| Formula | Symmetry | Theory | Volume [Å³/atom] |
|---|---|---|---|
| monoclinic Li7Mn20O40 | Cm | r2SCANh | 10.2 |
| WMo2MnC2 | Pc | DFT-r2SCAN | 12.1 |